First-principles data

α-SiO2 (cristobalite) (101) functionalized with 4.9 NH2 groups per nm², etch step (*O)3Si(NH2) + HF(g) + HF(g) → (*O)2SiF(NH2) + *OH + HF(g) (HF breaking the Si-O back bond, with a second HF as the proton's relay), 1.63 nm² slab model / RPBE//r2SCAN+rVV10 (remark: not checked against measurements; a better way to the gas may need less; the surface is metastable, as it has a lower form) / energy required to desorb the volatile reaction product 0.31 eV
H-terminated Si(100)-(2×1) with one H per dimer atom, reaction Si-H* + Sn(iPr)(NMe2)3 → Si-Sn(iPr)(NMe2)2* + HNMe2 (ligand exchange on a hydrogen-ended surface), lateral cell size 1.18 nm² / r2SCAN+rVV10 (remark: not checked against measurements; includes a rearrangement after desorption) / energy cost of releasing the product molecule from the surface into the gas phase -0.26 eV